First-principles data

transition-state theory on HSE06-D3(BJ)//r2SCAN+rVV10 (no better than guessing on published processes) predicts that the initial uptake of Si2Cl6 with no inhibitor on Si(100)-(2×1), with one H on each dimer atom versus amorphous Si3N4 with 4.3 NH2 and 4.3 NH per nm² (precursor at 10 Pa) (remark: r2SCAN+rVV10 missed its lab check on sticking probabilities; first steps on ideal surfaces, not a film's selectivity; one patch of a glass that a learned potential made; the limits are for a further step that takes 1 s or no time; the slab has a lower form; this approach missed its lab check on selectivity) has a log10(uptake rate on H-terminated Si / uptake rate on Si3N4) at 250 °C (lower bound) of -16.3, a log10(uptake rate on H-terminated Si / uptake rate on Si3N4) at 400 °C (lower bound) of -12.8, a log10(uptake rate on H-terminated Si / uptake rate on Si3N4) at 550 °C (lower bound) of -10.1, an upper bound on log₁₀[r_uptake(H-terminated Si)/r_uptake(Si3N4)] at T = 250 °C of -13.2, an upper bound on log₁₀[r_uptake(H-terminated Si)/r_uptake(Si3N4)] at T = 400 °C of -10.4 and an upper bound on log₁₀[r_uptake(H-terminated Si)/r_uptake(Si3N4)] at T = 550 °C of -8.1.